{"compound": "Pd5Pt3Si4", "space_group": "I-42m", "method": "MACE-MPA-0 (machine-learned potential)", "B0 [GPa]": 157}